Calculations on Cr1 O4 Sn1 [I-4m2, no. 119] with DFT-r2SCAN yield a mean density of states in a window of roughly ±0.2 eV centred on E_F of 0.115 states/eV per atom, a spin polarization P close to the Fermi level of 100 % and a maximum spin magnetic moment on a single atom of 1.948 Bohr magnetons.
Calculations on the (110) surface plane of Au2 Rh1 Zn3 [P4/mmm, no. 123] (film 8.6 angstroms in thickness) with DFT-r2SCAN (remark: doubtful) yield a mean density of states in a window of roughly ±0.2 eV centred on E_F of 0.343 states/eV per atom.
With DFT-PBEsol, we obtain for the (110) surface plane of Co1 Ge1 Ni1 [Pmc21, no. 26] (film 10.0 angstroms in thickness) a mean density of states in a window of roughly ±0.2 eV centred on E_F of 0.921 states/eV per atom, a spin polarization P close to the Fermi level of -25.52 % and a maximum spin magnetic moment on a single atom of 1.310 Bohr magnetons.
Calculations on the (100) surface plane of O2 V1 [Cmcm, no. 63] (film 8.4 angstroms in thickness) with DFT-PBEsol yield a mean density of states in a window of roughly ±0.2 eV centred on E_F of 0.405 states/eV per atom, a spin polarization P close to the Fermi level of 99.89 % and a maximum spin magnetic moment on a single atom of 1.325 Bohr magnetons.